Task: estimate the HSE06-D3(BJ)//r2SCAN+rVV10 result for the etch step (*Ge)(*Si)SiCl2 + HCl(g) → (*Ge)SiCl3 + *SiH (HCl breaking the Si-Si back bond; once the site has reacted with 1 Cl2; Ge in place of one of the site's Si neighbours) on dimerized Si(100)-(2×1) with one terminal Si-Cl bond per dimer atom (1.18 nm² slab model) (remark: includes the strain of a crowded layer; its k-points omit Γ, so the gap may be too wide).
Answer: calculated gap of the thin slab with its surface states (before the step) 1.93 eV, highest occupied level of the slab (before the step, relative to vacuum) -6.42 eV, lowest unoccupied level of the slab (before the step, relative to vacuum) -4.49 eV, calculated gap of the thin slab with its surface states (after the step, with any gaseous product gone) 2.09 eV, highest occupied level of the slab (after the step, with any gaseous product gone, relative to vacuum) -6.49 eV and lowest unoccupied level of the slab (after the step, with any gaseous product gone, relative to vacuum) -4.40 eV

Task: estimate the ωB97M-V//ωB97X-D3(BJ) result for the gas-phase reaction of RuCl4 with H2 giving the oxidative-addition product RuH2Cl4 (remark: this method missed its lab check on transition metals' reaction enthalpies; a ground state's spin is unsure; a structure keeps a stray imaginary mode; spin-contaminated; a species has a lower, rearranged form; the bond is only partly broken in the product).
Answer: reaction enthalpy at 298 K 108.1 kJ/mol, Gibbs energy of reaction at 100 °C and 1 bar 148.2 kJ/mol, Gibbs energy of reaction at 200 °C and 1 bar 158.7 kJ/mol, Gibbs energy of reaction at 300 °C and 1 bar 169.0 kJ/mol and Gibbs energy of reaction at 400 °C and 1 bar 179.2 kJ/mol

Task: estimate the binary-encounter-Bethe (BEB) theory on Hartree-Fock orbitals with an ωB97M-V threshold result for gaseous In(NMe3) (name: (trimethylamine)indium) (remark: not checked against measurements).
Answer: total electron-impact ionization cross section at 50 eV 15.3 Å², total electron-impact ionization cross section at 70 eV 15.8 Å², total electron-impact ionization cross section at 100 eV 15.1 Å², total electron-impact ionization cross section at 200 eV 11.9 Å², total electron-impact ionization cross section at 500 eV 7.05 Å² and total electron-impact ionization cross section at 1000 eV 4.31 Å²

Q: What does PBE0-D3(BJ)//ωB97X-D3(BJ) give for the reaction SiH2I(g) + e⁻ → SiHI(g) + H⁻(g) (remark: not checked against measurements)?
A: The thermochemical threshold energy at 0 K is 1.98 eV.

Task: estimate the ωB97M-V/SMD//B3LYP-D4 with no outer waters result for aqueous [Sn(HO2)2(OH)4]²⁻ (octahedral, singlet, ligand bound by 2 O, protonated at O ×2; ligand, in any protonation state: peroxide).
Answer: HOMO energy -8.896 eV, LUMO energy (may be a diffuse state) 0.652 eV, continuum solvation energy -871.0 kJ/mol and dipole moment (about the center of mass) 6.66 D

Q: What does r²SCAN give for an O atom (neighbours Ga at 1.96 Å (which has 5 O), In at 2.07 Å (5 O), In at 2.12 Å (4 O); H at 2.26 Å; 2.26 Å from the defect) at interstitial H (charge 0; as H on metal; nearest metals Zn at 1.8 Å, Zn at 1.8 Å, In at 2.7 Å, Ga at 2.9 Å and In at 3.1 Å) in underdense amorphous InGaZnO4 of density 4.75 g/cm³ (remark: a learned potential made the glass; the structure isn't a minimum in HSE06; this form is never the stable one in HSE06)?
A: The isotropic ¹⁷O hyperfine coupling is -32.6 MHz, the principal ¹⁷O hyperfine value (smallest in size) is -12.6 MHz, the principal ¹⁷O hyperfine value (middle in size) is -12.8 MHz and the principal ¹⁷O hyperfine value (largest in size) is -72.4 MHz.

Q: What does r2SCAN-D4//ωB97X-D3(BJ) give for dissociative electron attachment to gas-phase OsOCl3 yielding OsCl3⁻ + O (remark: not checked against measurements)?
A: The thermochemical threshold energy at 0 K is 2.75 eV.

Q: What does r²SCAN give for intact Hf–O bond near the amorphous HfO2/amorphous InGa3Zn2O8 interface (3.0 Å into the amorphous HfO2 from interface 1, total charge 0, reaction: Hf-O + H2O → Hf-OH + H-O) (remark: one path at one site in one model; may include a change elsewhere in the stack; the reactants have a lower arrangement; the products have a lower arrangement; not checked against measurements)?
A: The reaction energy (final less initial state) is 0.30 eV.

Q: What does transition-state theory on rev-vdW-DF2//r2SCAN+rVV10 give for MoCl5 adsorbed on a full inhibitor layer of aniline (bound by aniline → C6H6N* + H*; 2.7 per nm²), less one molecule per cell, on adsorbate-free (010) face of NiSi (Miller indices referred to the Pnma cell with b shortest) (1.13 nm² slab cell, gas phase at 10 Pa) (remark: not checked against measurements; the slab has a lower form; with estimated vibrations)?
A: The log10 of the equilibrium fractional coverage by the intact molecule, ignoring reactions (400 °C) is 0.0.

Q: What does BEEF-vdW on rescaled rev-vdW-DF2 geometries give for Si/Ti-terminated C54-TiSi2(131) with one Ti atom at 2.8 Å depth replaced by Al (c > b > a cell setting) (remark: the same calculation in rev-vdW-DF2 missed its lab check on pure metals)?
A: The substitution energy (Al taken from solid Al, Ti returned to solid Ti) is 2.89 eV and the segregation energy (from the like site 4.6 Å deep, negative if this site is favored) is 0.22 eV.

Task: estimate the PBE0-D3(BJ)//ωB97X-D3(BJ) result for gaseous [GaH3]2 (name: gallium trihydride dimer).
Answer: vertical ionization energy 10.67 eV

Q: What does r2SCAN ΔSCF on r2SCAN+rVV10 geometries give for a surface Mo atom (bonded to H and 10 Mo, and to Si of the adsorbate; level with the adsorbate-free surface's top heavy atom; one of 3 alike) beside the adsorbed product of the step SiH4 → SiH3* + H* on uncovered (110) face of molybdenum (adsorbate coverage of 0.89 per nm²) (remark: its lab check passed, but had no case like this; the product may have lower forms)?
A: The core-level Mo 3d5/2 binding energy (from the Fermi level, calibrated to one measured line) is 227.66 eV, the core-level Mo 3d5/2 binding-energy shift (relative to the substrate's own line) is -0.24 eV, the initial-state part of the Mo 3d5/2 shift (relative to the substrate's own line) is -0.20 eV and the final-state (screening) part of the Mo 3d5/2 shift (relative to the substrate's own line) is -0.04 eV.